DFT results

WS2, sheet; r²SCAN; ionization energy: 5.9 eV